Within rigid-ion Morse (force field), monoclinic Ca₂O₈SnTi₂ [C2/m] (-1.5% uniaxial deformation along [001]) is found to have an E_strained − E_unstrained of 1.937 meV per atom and a uniaxial normal stress (compression negative) of -3.136 GPa. Ba4SnGe3O12 [P1] (+2% biaxial strain in the (001) plane) was studied in PBEsol (remark: doubtful: two programs disagree under PBEsol), where its E_strained − E_unstrained equals 4.002 meV per atom.